Within r²SCAN, an O atom (bonded to 1 Ga and 2 Zn; 2.76 Å from the defect) at interstitial H (charge +1; as a hydroxyl; nearest metals Ga at 2.5 Å, Zn at 2.7 Å, In at 2.9 Å, Ga at 3.0 Å and In at 3.0 Å) in low-density amorphous structure of InGaZnO₄ at 5.24 grams per cubic centimetre (remark: such values missed their lab check; a learned potential made the glass) is found to have an oxygen-17 quadrupolar coupling C_Q of 4.77 MHz and an EFG tensor asymmetry of 0.58.